Calculations on Ga on the In site in cubic InNi4Pd in F-43m, #216 (1 in 4) with r²SCAN+SOC yield a substitution energy E_sub of 0.25 eV.
Calculations on Na on the Pb site (site 4 of 4) in monoclinic Pb7STe6 in C2/m, #12 (1 in 21) with r2SCAN meta-GGA yield a substitution energy E_sub of -0.45 eV.
Calculations on Sr substituting for K in KSnF3 in P21/m (1 in 6) with DFT (PBEsol) yield a substitution energy E_sub of -1.24 eV.
Calculations on Ru substituting for Ti in tetragonal SrTiO3 in I4/mcm (1 in 8) with optB88-vdW (remark: doubtful: it includes the strain energy of another functional's geometry) yield a substitution energy E_sub of 6.91 eV.
Calculations on Ni on the Au site (next to 10 Ag and 2 Au) in triclinic Ag7Au3 in P-1, #2 (1 in 9) with DFT (PBEsol) yield a substitution energy E_sub of 0.84 eV.
With DFT (PBEsol), we obtain for Pb on the Mo site in cubic AlFe2Mo in Fm-3m, #225 (1 in 8) (remark: not the ground state) a substitution energy E_sub of 1.83 eV.
With HSE06 hybrid DFT, we obtain for Ge on the Sn site in monoclinic AgAu7In2Sn2 in C2/m, #12 (1 in 4) (remark: doubtful: it includes the strain energy of another functional's geometry) a substitution energy E_sub of 0.64 eV.
Calculations on Hg on the Zn site (site 4 of 4) in triclinic Ir3Zn7 in P-1, #2 (1 in 21) with PET-OMat-S (machine-learned potential) yield a substitution energy E_sub of 1.08 eV.